Simulation summary

Task: estimate the PBEsol+U result for Pb on the Ni site (Pb$_{\mathrm{Ni}}$) in wolframite NiWO$_{4}$ (1 out of 4) (remark: not the ground state).
Answer: net magnetic moment of the simulation cell (spin only) 6 μ_B and maximum spin magnetic moment on a single atom 1.790 μ_B

Q: What does r2SCAN meta-GGA give for the (101) facet of PtNi$_{8}$ in I4/mmm (slab thickness = 12.8 Å)?
A: The surface energy σ is 2.37 J/m^2.

Q: What does optB88-vdW give for La on the Sr site (La$_{\mathrm{Sr}}$) in SrPdAg$_{4}$ in F-43m (1 out of 4)?
A: The substitution energy is -0.31 eV.

Task: estimate the r2SCAN meta-GGA result for the (10-10) facet of Ti$_{3}$Co$_{2}$Cu in P-3m1 (slab thickness = 10.9 Å) (remark: doubtful).
Answer: work function Φ 3.59 eV

Q: What does HSE06 hybrid DFT give for CuCd$_{2}$GaS$_{4}$ in Cm?
A: The average volume per atom is 22.3 Å^3/atom.

Task: estimate the SevenNet-0 (machine-learned potential) result for the (010) facet of AcCN$_{2}$F in P2$_{1}$/m (slab thickness = 10.3 Å).
Answer: surface energy σ 0.56 J/m^2

Task: estimate the PET-MAD-S 1.6 (machine-learned potential) result for Sc$_{2}$Se$_{3}$ in Pnma.
Answer: ΔH$_{f}$ -1.85 eV per atom

Task: estimate the r2SCAN meta-GGA result for Ag$_{2}$CuAl in P4mm.
Answer: unit cell dimension a 2.989 Å and unit-cell edge length c 6.770 Å

Q: What does MACE-MPA-0 (machine-learned potential) give for a neutral vacancy on the In sublattice (V$_{\mathrm{In}}$) (site 4 of 4) in ordered InSe$_{0.75}$S$_{0.25}$ in R3m (vs. pure elements, 32 atoms/cell) (remark: doubtful: it includes the strain energy of another functional's geometry)?
A: The E$_{f}$ is 1.85 eV.

Task: estimate the HSE06 hybrid DFT result for neutral P on the Ga site (P$_{\mathrm{Ga}}$) (site 2 of 7) in Ga$_{7}$P$_{6}$As in R3m (vs. pure elements, 42 atoms/cell) (remark: doubtful: it includes the strain energy of another functional's geometry).
Answer: E$_{f}$ 3.38 eV

Q: What does r2SCAN+rVV10 give for neutral Ge on the Cl site (Ge$_{\mathrm{Cl}}$) (site 2 of 2) in Li$_{2}$PbGeCl$_{6}$ in R3 (supercell of 40 atoms)?
A: The net magnetic moment of the simulation cell (spin only) is 1 μ_B and the maximum spin magnetic moment on a single atom is 0.288 μ_B.

Q: What does r2SCAN meta-GGA give for the (010) facet of Au$_{3}$Sb$_{2}$ in Pbam (slab thickness = 4.2 Å) (remark: doubtful)?
A: The N(E) within ~0.2 eV of E$_{F}$ is 0.315 states/eV per atom.

Task: estimate the HSE06 hybrid DFT result for the (11-20) facet of CsIBr$_{2}$ in R-3m (slab thickness = 16.1 Å).
Answer: theoretical bandgap energy 2.95 eV

Q: What does MACE-MPA-0 (machine-learned potential) give for Mn$_{4}$Ir$_{2}$Co$_{4}$NiPdGa$_{4}$ in I-42m?
A: The ΔH$_{f}$ is -0.30 eV per atom.

Task: estimate the HISS result for the (110) facet of Sr$_{3}$YZn$_{4}$ in P4/mmm (slab thickness = 13.2 Å).
Answer: N(E) within ~0.2 eV of E$_{F}$ 0.692 states/eV per atom

Q: What does r2SCAN meta-GGA give for the (0001) facet of Ti$_{6}$Bi$_{2}$N in P-3m1 (slab thickness = 19.2 Å)?
A: The N(E) within ~0.2 eV of E$_{F}$ is 1.089 states/eV per atom.

Task: estimate the r2SCAN meta-GGA result for a neutral vacancy on the Zn sublattice (V$_{\mathrm{Zn}}$) (site 2 of 3) in Pd$_{4}$AuZn$_{5}$ in P4/mmm (supercell of 40 atoms).
Answer: N(E) within ~0.4 eV of E$_{F}$ 0.247 states/eV per atom

Q: What does r2SCAN meta-GGA give for the (010) facet of MgPt$_{2}$Si$_{2}$ in C2/m (slab thickness = 13.7 Å)?
A: The work function Φ is 4.37 eV.

Q: What does r2SCAN+SOC give for In on the Sn site (In$_{\mathrm{Sn}}$) in Ba$_{3}$LaSn$_{2}$O$_{9}$ in P-3m1 (1 out of 4)?
A: The substitution energy is 2.44 eV.

Task: estimate the GGA-PBEsol result for Mn4Co8SnPb3 in Pm-3m.
Answer: energy of mixing ΔE$_{mix}$ (reference states: MnCo$_{2}$Sn and MnCo$_{2}$Pb, both in space group Fm-3m) 0.592 meV atom⁻¹

Task: estimate the GGA-PBEsol result for Ni substituting for Cu (site 1 of 2) in Cu3AsS4 in I-42m (1 in 15).
Answer: substitution energy 0.00 eV

Q: What does r2SCAN-L give for TaWSe2Te2 in P3m1?
A: The N(E) within ~0.4 eV of E$_{F}$ is 0.411 states/eV per atom.

Task: estimate the MS-PBEl result for neutral Sn on the Sr site (Sn$_{\mathrm{Sr}}$) in Sr$_{3}$Ir$_{4}$Sn$_{4}$ in I-42m (vs. pure elements, 33 atoms/cell) (remark: doubtful: it includes the strain energy of another functional's geometry).
Answer: E$_{f}$ 2.29 eV

Q: What does r2SCAN meta-GGA give for the (101) surface of Nb5Te4 in I4/m (6.8 Å film)?
A: The average distance from each atom to its closest neighbor is 2.744 Å, the slab thickness between the outermost nuclei is 5.768 Å and the shortest interatomic distance is 2.683 Å.